{"compound": "wurtzite GaN", "space_group": "P6_3mc, No. 186", "system": "Ti at an interstitial site, net spin 1 μB at charge +3 and 2 μB at charge +2", "method": "HISS", "remark": "one vibration describes it poorly; such barriers missed their lab check, and real ones can be far lower", "classical electron trapping barrier from configuration-coordinate potential energy curves, defect charge +3 before capture [eV]": 0.33, "non-radiative electron-capture barrier by Marcus theory, starting from charge state +3 [eV]": 0.20, "hole capture barrier from Marcus theory (initial charge state +2) [eV]": 0.30}
{"compound": "amorphous Al2O3 surface with OH at an areal density of 7.2 nm⁻²", "system": "surface O atom (bonded to 3 Al; accepting an H bond from O; 2.9 Å below the adsorbate-free surface's top heavy atom) beside intact adsorbed pyrrole, coverage 0.90 per nm²", "method": "PBEsol ΔSCF on r²SCAN+rVV10 geometries", "remark": "one small patch, and a learned potential made the glass; the surface is metastable, as it has a lower form; a bond of the surface opens", "BE(O 1s) relative to E_vac of the surface prior to adsorption (single-line experimental calibration) [eV]": 536.02, "O 1s binding energy shift relative to the substrate peak [eV]": -0.02}
{"compound": "OH-terminated MgO(111) (initial bridging hydroxyl density 13.1 nm⁻²) with HF adsorbed at a coverage of 1.1 nm⁻²", "system": "0.92 nm² cell", "method": "r²SCAN+rVV10", "remark": "a rebuilt layer, which a real surface needn't reach; from a provisional projection", "mean ICOHP of the intact Mg–O back bonds before modification, for surface Mg bonded to 1 F of the added atoms [eV]": -1.42, "average Mg-O back-bond ICOHP after surface modification (unbroken bonds, surface Mg with 1 added F) [eV]": -1.46}
{"compound": "monoclinic Ga2O3", "system": "Cr atom occupying a Ga lattice site, charge 0, spin 3/2, on the Ga site with 6 O at a mean 2.00 Å, about Cs symmetry, nucleus: Ga with 6 O at 1.94 to 2.08 Å, 3.08 Å from the atom with the most spin, mean of 2 alike", "method": "PBEsol on HSE06 geometries", "C_Q(⁶⁹Ga) [MHz]": 10.3, "Voronoi atomic spin population ρ [electrons]": 0.005}
{"compound": "Al(CH3CH(CH2)CH3)Cl2* → AlCl2* + CH3CH(CH2)CH3* on CoAl(110) (mixed Al/Co termination)", "method": "r²SCAN+rVV10//rev-vdW-DF2", "remark": "the same calculation in rev-vdW-DF2 missed its lab check; no saddle, as the path falls straight to the products; the slab's lower magnetic state isn't used", "energy of the highest point on the proposed path relative to the adsorbed reactant [eV]": 0.02, "barrier along the proposed path, relative to the gas-phase reactant [eV]": -2.16}
{"compound": "rutile cell of 8 TiO2 formula units with 2 Ti replaced with Al and 1 O atom removed", "system": "lowest arrangement found, (001) film at -2% biaxial strain, space group Cm, the ideal rutile cell's axes a ≤ b", "method": "DFT (PBEsol)", "remark": "not checked against measurements", "lattice parameter a [angstrom]": 4.458, "b-axis length [angstrom]": 4.458, "c-axis length [angstrom]": 2.990, "cell volume divided by the number of formula units [Å³]": 29.70, "max(abs(α − 90°), abs(β − 90°), abs(γ − 90°)) [degrees]": 1.9}
{"compound": "monoclinic HfO2", "space_group": "P21/c", "system": "Au on Hf's site, charge -2, spin 1/2, about C1 symmetry, nucleus: O with 3 Hf at 2.08 to 2.22 Å and 1 Au at 2.09 Å, 2.09 Å from the atom with the most spin", "method": "HSE06 hybrid DFT", "oxygen-17 hyperfine interaction tensor eigenvalue closest to zero [MHz]": -35.9, "¹⁷O A-tensor eigenvalue of intermediate magnitude [MHz]": -36.1, "oxygen-17 hyperfine interaction tensor eigenvalue farthest from zero [MHz]": -73.6, "core-polarisation term of the isotropic ¹⁷O HFCC [MHz]": 9.68}
{"compound": "(211) surface of body-centered cubic molybdenum with 8.2 fluorine atoms per square nanometer randomly deposited and then annealed", "system": "mean of 2 samples, 146 Å² surface cell", "method": "r2SCAN meta-GGA", "mean Mo-F bond length between added atoms and substrate [angstrom]": 2.08}
{"compound": "self-diffusion along the boundary of an hcp Ru (10-11)[1-210] symmetric tilt bicrystal", "method": "r2SCAN meta-GGA", "remark": "this method missed its lab check", "total activation energy for diffusion along [1-210] [eV]": 3.47, "total activation energy for diffusion along [10-1-2] [eV]": 4.38}
{"compound": "aqueous cleavage of the Ge-H bond of GeH(GeH3)2-H (a cluster model of germanium) by water (helped by H3PO4)", "system": "3 further explicit waters, etchant at 1 mol/L, direct path with no adduct", "method": "PBE0-D3(BJ)/SMD//B3LYP-D4", "remark": "this method missed its lab check; ωB97M-V's barriers for Ge and SiGe are far above those from measured etch rates", "Gibbs energy of activation at 25 °C taken as the largest increase from the reactants or any preceding minimum [kJ/mol]": 151.3, "log10 of the Eyring rate constant per bond (s⁻¹) at 25 °C and 1 M etchant": -13.7}
{"compound": "gaseous GaCl(PH3)⁺", "system": "doublet, cation of: chloro(phosphine)gallium", "method": "ωB97X-D3(BJ)", "Ga–Cl separation [angstrom]": 2.105, "Ga–P separation [angstrom]": 2.485, "angle subtended at Ga by Cl and P [degrees]": 105}
{"compound": "gas-phase dissociative ionization e⁻ + SiMe3(CH2Ph) → SiMe2(CH2Ph)⁺ (rearranged) + CH3 + 2 e⁻", "method": "ωB97M-V//ωB97X-D3(BJ)", "remark": "not checked against measurements", "thermochemical threshold at 0 K [eV]": 9.67}